First-principles data

* As3 Sb2 Te1 Y6 in P-1, triclinic, Mo at the Sb position (Mo_Sb), 1 out of 6: HSE06 (remark: doubtful: it includes the strain energy of another functional's geometry) substitution energy E_sub 6.5 eV
* Cd4 S1 Se1 Te2 in Pm, monoclinic: GGA-PBEsol volume per atom 30 Å³/atom
* Ag1 Hg1 Rb1 Te2 in C2/m, monoclinic, (100) surface, slab thickness = 6.9 Å: HSE06 IP 4.4 eV
* cubic BaF2, (110) surface, slab thickness = 6.5 Å: r²SCAN+rVV10 IP 6.5 eV